formula & symmetry & method & result \\
\hline
ZnAlB & P3m1 & DFT (r2SCAN) & imaginary dielectric function ε_2 (interband only) at 0.5 eV 56; imaginary dielectric function ε_2 (interband only) at 0.75 eV 90; imaginary dielectric function ε_2 (interband only) at 1 eV 79; imaginary dielectric function ε_2 (interband only) at 1.25 eV 45; imaginary dielectric function ε_2 (interband only) at 1.5 eV 40; imaginary dielectric function ε_2 (interband only) at 2 eV 33 \\
HfGa4Al & P21/m & DFT (r2SCAN) & bare conduction-electron plasma energy E_p 4.56 eV; minimum unscreened plasma energy over polarizations 3.87 eV; lowest volume plasmon energy E_p 14.84 eV; −ε_1/ε_2 at 633 nm 0.13; α_s (opaque sample) 31 %; visible light transmittance of a 10 nm film 9 % \\